First-principles data

crystal; system; functional; remark; mean distance from Si to 2 P neighbours (for the defect's Si, 64-site cell, one k-point) [Å]; mean distance from P to 3 P neighbours (for the defect's P, 64-site cell, one k-point) [Å]
indium phosphide (InP); P_In–Si_In center, charge state +1, Cs symmetry; HSE06 at r²SCAN's lattice; "the defect has a further local mode, which wasn't calculated; further local modes may be missing"; 2.253; 2.282